dissociation of adsorbed H2 into 2 adsorbed H on Si-terminated tetragonal WSi2(112) precovered with O at 12.1 atoms/nm², periodic surface cell of 1.24 square nanometres
functional: harmonic transition-state theory on optB88-vdW//rev-vdW-DF2
remark: the same calculation in rev-vdW-DF2 missed its lab check on clean surfaces' barriers; the surface itself rearranges; the layer rearranges into a higher form than its reference, and a lower one may exist; the barrier may be too high, as the path starts above the reactants' lowest state; may include a further rebuilding of the surface; the products may have a lower form, or attract
log10 of the backward rate constant in s⁻¹ (300 °C, per site at unit coverages): 4.8